DFT results

HSE06 on r²SCAN+rVV10 geometries run on monolayer NbOBr2 in the NbOI2 structure, under +2% uniaxial strain along the halogen-bridged direction, M–O chain axis clamped, relaxed from polar starting geometry (remark: not checked against measurements) finished: 2D polarization (in-plane) = 123 pC/m, cation effective charge over the full polar displacement = 9.6 e
HSE06 on r²SCAN+rVV10 geometries run on monolayer of NbOI2-structured NbOFCl with its F above and its Cl below, optimized from a polar starting geometry (remark: not checked against measurements; another form is lower than the polar one) finished: 2D polarization (in-plane) = 113 pC/m, electrostatic potential step ΔV (upper minus lower vacuum) = -1.087 V, cation effective charge over the full polar displacement = 9.8 e